DFT results

orthorhombic Na3PTe4 (Pmn2_1, #31) | PET-OMat-S (machine-learned potential) | bulk modulus K 17 GPa
ZrPo (P63/mmc) | WC | bulk modulus K 85 GPa
rhombohedral Cd7S6Te (R-3m, #166) | PET-MAD-S 1.6 (machine-learned potential) | bulk modulus K 76 GPa
BaYSe2F (P4/mmm) | PET-MAD-S 1.6+D3(BJ) (machine-learned potential) | bulk modulus K 59 GPa
RuGa2 (P4/mmm) | MACE-MPA-0 (machine-learned potential) | bulk modulus K 108 GPa
monoclinic Li3MgPt4Zn4 (Cm, #8) | r2SCAN | bulk modulus K 116 GPa
tetragonal InGaBi2 (P-4m2, #115) | r2SCAN | bulk modulus K 39 GPa
tetragonal TiSiSe (P4/nmm, #129) | PBEsol | bulk modulus K 122 GPa
hexagonal magnesium boronitride | PET-OMat-S (machine-learned potential) | bulk modulus K 100 GPa
Au4Zn4Ge (I4/mmm) | MACE-MPA-0 (machine-learned potential) | bulk modulus K 97 GPa
cubic CsVN2 (Fd-3m, #227) | B3LYP | bulk modulus K 113 GPa
cubic Mn4C (Pm-3m, #221), using the Mn4N cell parameters | HSE06 | bulk modulus K 101 GPa